Computed values

Calculations on the reaction Hf(NMe2)4 → C8H23HfN4* + H* (by C-H scission; Hf(NMe2)4 = tetrakis(dimethylamido)hafnium) at a full inhibitor layer of (dimethylamino)dimethyl(octyl)silane (bound by SiMe2(nOct)(NMe2) → SiC12H28N* + ½ H2; 1.3 per nm²), less one molecule per cell, on bare Cu(111) (1.48 nm² cell, gas at 10 Pa) with transition-state theory on rev-vdW-DF2//r2SCAN+rVV10 (remark: not checked against measurements; with estimated vibrations) yield an activation energy for reaction out of the adsorbed state from the Arrhenius equation at 250 °C of 0.76 eV, a log10[k(250 °C)/s⁻¹] for the adsorbed precursor state reacting of 5.8, a base-10 logarithm of the reverse rate coefficient in s⁻¹ at 250 °C of 11.1 and a lg of the reactive collision probability at the surface at 250 °C of -6.0.
Calculations on a surface Hf atom (bonded to 6 O, and to C of the adsorbate; 1.5 Å below the adsorbate-free surface's top heavy atom; one of 2 alike) beside intact adsorbed MgCp2 on hydroxylated (-111) surface of monoclinic HfO2 with 2.3 terminal and 2.3 bridging OH groups per nm² (surface coverage 0.76 nm⁻²) with r2SCAN ΔSCF on r2SCAN+rVV10 geometries (remark: its lab check passed, but had no case like this; partly dissociated, with a bond stretched by over 18%; its calibration, in a metal, may not carry over; less sure for a transition metal in a compound) yield a Hf 4f7/2 core ionization energy (relative to the vacuum level of the surface with no adsorbate, calibrated using one experimental peak) of 21.33 eV.
Calculations on the gas-phase reaction NbF5(PMe3) → NbF5 + PMe3 with PBE0-D3(BJ) yield a reactant Nb-P distance to the leaving group of 2.713 angstrom, a total Mayer-Wiberg bond order to the leaving ligand of 0.44, a k_rel (relaxed force constant) of the bond undergoing dissociation of 95 N/m, a QTAIM charge of the leaving ligand in the reactant of 0.24 e and an electronic dissociation energy to frozen fragments of 168 kJ mol⁻¹.
With DFT (r2SCAN), we obtain for a vacancy of O next to interstitial H in beta-Ga2O3 (C2/m) (on the O site with 3 Ga neighbours at a mean 1.91 Å, net spin 0 μB at charge +3 and 1 μB at charge +2, in a metastable form at charge +3) (remark: it has rearranged away from the named sites; one charge is never the lowest (negative U); the pair isn't bound at some charges; this method missed its lab check) a (2+/3+) defect level above the top of the valence band of 1.31 eV and a (2+/3+) defect level below the bottom of the conduction band of 1.72 eV.
Calculations on the aqueous cleavage of the Si-Si bond of Si(OH)3-SiH2CH3 (a cluster model of carbon-doped silicon) by OH⁻ (extra explicit waters: 3, etchant: 1 M, mechanism: associative) with PBE0-D3(BJ)/SMD//B3LYP-D4 (remark: this method missed its lab check; B3LYP-D4 and ωB97M-V disagree, so the saddle may be misplaced) yield a free energy of activation ΔG_act (25 °C, max. rise from reactants or any prior minimum) of 56.7 kJ mol⁻¹ and a log10 of the per-bond transition state theory rate in s⁻¹ at 25 °C in 1 M etchant of 2.9.
Calculations on the gas-phase reaction ZrBr(OMe)3 → Zr(OMe)3 + Br with a collision-limit estimate on ωB97M(2)//PBE0-D3(BJ) (remark: not checked against measurements) yield an upper-bound log10 k(p→∞) at 200 °C, with k in s⁻¹ of -30.5, an upper-bound log10 k(p→∞) at 300 °C, with k in s⁻¹ of -22.1 and an upper-bound log10 k(p→∞) at 400 °C, with k in s⁻¹ of -16.1.
With HSE06-D3(BJ)//r2SCAN+rVV10, we obtain for the reaction O-H* + Ru(EtCp)2 → O-Ru(EtCp)* + EtCpH (Ru(EtCp)2 = bis(ethylcyclopentadienyl)ruthenium) at a full inhibitor layer of bis(dimethylamino)dimethylsilane (bound by SiMe2(NMe2)2 + H* → SiC4H12N* + C2H7N; 1.8 per nm²), less one molecule per cell, on amorphous Al2O3 with 7.2 OH per 100 Å² of surface (lateral cell area: 1.11 nm²) (remark: not checked against measurements; one patch of a glass that a learned potential made; the slab has a lower form) a reaction energy with the products still adsorbed, referenced to the separated reactants of 0.62 eV and a reaction energy to the fully separated products, referenced to the separated reactants of 1.45 eV.
With harmonic transition-state theory on rev-vdW-DF2, we obtain for the reaction Cu(P(CH3)3)(Cp)* → Cu(P(CH3)3)* + (Cp)* on Al-terminated θ-CuAl2(001) (remark: this method missed its lab check on barriers; the saddle has no imaginary mode on a rigid slab) a 200 °C forward rate constant, log10(k/s⁻¹) of 12.1, a 300 °C forward rate constant, log10(k/s⁻¹) of 12.2, a 400 °C forward rate constant, log10(k/s⁻¹) of 12.2, a common logarithm of the rate constant of the back reaction in s⁻¹ per site, at 300 °C and unit coverages of 4.2 and a log10 of the reaction probability per gas-surface collision at 300 °C of 0.0.
With rev-vdW-DF2, we obtain for an ordered monolayer of the alcohol C12H26O (R-OH → RO* + ½ H2, R = dodecyl) on pristine Ru(0001) (surface density 5.29 molecules per nm², 1 in each cell) (remark: this kind of calculation missed its lab check) a height of the monolayer's topmost atom above that of the uncoated surface, excluding hydrogen atoms of 16.7 angstrom.
With HSE06 on r2SCAN geometries, we obtain for a Zn atom (bonded to 4 O at 1.83 to 2.03 Å) in amorphous gallium zinc oxide with an atomic Ga:Zn ratio of 1:5 (pristine structure from quench run 2) (remark: such values missed their lab check; a learned potential made the glass; the sign means little, as η is near 1) a ⁶⁷Zn quadrupole coupling constant (C_Q) of -27.0 MHz.
With ωB97M-V//r2SCAN+rVV10, we obtain for AlMe3 adsorbed on bare 4H-SiC(11-20) (molecular adsorption, coverage 0.93 nm⁻²) (remark: the same calculation in r2SCAN+rVV10 missed its lab check; counts from the monomer, though the vapour can be largely dimers) an adsorption energy (negative if bound) of -3.32 eV.
With DFT (r2SCAN), we obtain for Ni-segregated Mo(001)/TiN(001) coincidence interface (area per solute 0.79 nm², supercell with 8:9 surface cells, rotation angle 45°, in-plane strains in TiN of -0.7% and -0.7%) (remark: not checked against measurements; an idealized interface, with no sites tried inside the TiN) an E_seg^FS, solute from a bulk substitutional site in Mo to the Mo fracture surface (negative = binding) of -1.50 eV.